Simulation summary

1. BN (F-43m), Be on B's site next to Be on B's site, charge -1, spin 1/2, about C2v symmetry, nucleus: B with 4 N at 1.49 to 1.58 Å, 1.49 Å from the atom with the most spin, mean of 2 alike: r²SCAN on HSE06 geometries (remark: in a test radical the isotropic part was over 25% off the all-electron value) isotropic ¹¹B hyperfine coupling a -15.7 MHz, axial ¹¹B hyperfine coupling b (A∥ = a + 2b) 1.23 MHz